Crystal & Case & Functional & Remark & Result \\
\hline
Sc_Al at the Al$_{3}$Sc(111)//Ru(0001) CSL interface & one antisite per 0.87 nm² of interface, 3:13 surface-cell match, rotation angle 16.1°, Ru under 2.7% and 2.7% in-plane strain & DFT (PBEsol) & the same calculation in r2SCAN missed its lab check; an idealized interface, with no sites tried inside the Ru; the conductor would break within itself first & Rice-Wang change in the work of separation per antisite atom (negative if embrittling) (antisite atom on the Ru fracture surface) -0.50 eV \\
Si substituting for Ni at the coincidence interface of Si-terminated NiSi2(111) with N-terminated TiN(111) & interface area per antisite atom 0.88 nm², commensurate at 7:12 surface cells, 10.9° twist, TiN strains -2.8% / -2.8% & DFT (PBEsol) & the same calculation in r2SCAN missed its lab check; an idealized interface, with no sites tried inside the TiN; the conductor would break within itself first; the fracture surfaces are metastable & Rice-Wang change in the work of separation per antisite atom (negative if embrittling) (antisite atom on the NiSi2 fracture surface) -1.35 eV \\